compound; symmetry; functional; remark; result; expt.
NbLi2AsO6; R3; GGA-PBE; -; "VRH shear modulus G 36.75 GPa; E_VRH 96.36 GPa; elastic stiffness coefficient c11 226.6 GPa; elastic stiffness coefficient c12 107.7 GPa; elastic stiffness coefficient c13 17.38 GPa"; -
ordered MnSe0.5Te0.5; P-4m2; PET-OMat-S (machine-learned potential); not the ground state; "VRH shear modulus G 11.57 GPa; E_VRH 31.13 GPa; elastic stiffness coefficient c11 52.41 GPa; elastic stiffness coefficient c12 16.75 GPa; elastic stiffness coefficient c13 29.84 GPa; elastic stiffness coefficient c33 43.33 GPa"; -
LuNbO4; P21; GGA-PBEsol; -; "VRH shear modulus G 84.57 GPa; E_VRH 217.2 GPa; ν_VRH 0.284; longitudinal wave velocity of the polycrystalline aggregate 5.924 km s⁻¹; polycrystalline shear wave velocity 3.253 km s⁻¹"; -
KCuH2O2; Pm; SevenNet-0 (machine-learned potential); -; "VRH shear modulus G 4.00 GPa; E_VRH 11.33 GPa"; -
BN; Fm-3m; vdW-DF-cx; -; "VRH shear modulus G 343.2 GPa; E_VRH 790.2 GPa; energy relative to the P-6m2 phase 1570 meV atom⁻¹; ν_VRH 0.151"; "BN (cubic (c-BN), F-43m): shear modulus = 405 GPa; BN (cubic, F-43m): Poisson's ratio = 0.15; BN (phase not stated): Young's modulus = 83 GPa (ceramic, hot pressed, about 5% porosity)"
Li3Sb; Fm-3m; LDA; -; "VRH shear modulus G 32.26 GPa; E_VRH 75.63 GPa; elastic stiffness coefficient c11 57.05 GPa; elastic stiffness coefficient c12 29.16 GPa; elastic stiffness coefficient c44 55.96 GPa"; -
beta-HgS; -; r²SCAN; -; "VRH shear modulus G 14.66 GPa; E_VRH 40.58 GPa; energy relative to the P63mc (form 1) phase -1.55 meV atom⁻¹; ν_VRH 0.384; longitudinal wave velocity of the polycrystalline aggregate 3.247 km s⁻¹; polycrystalline shear wave velocity 1.409 km s⁻¹"; HgS (cinnabar, P3121): longitudinal speed of sound = 2.4 km/s, transverse speed of sound = 1.27 km/s
ordered AlTe0.5Se0.5; R3m; MACE-MPA-0+D3(BJ) (machine-learned potential); -; "VRH shear modulus G 16.21 GPa; E_VRH 41.11 GPa; elastic stiffness coefficient c11 69.09 GPa; elastic stiffness coefficient c12 23.24 GPa; elastic stiffness coefficient c13 15.90 GPa; elastic stiffness coefficient c33 35.07 GPa"; -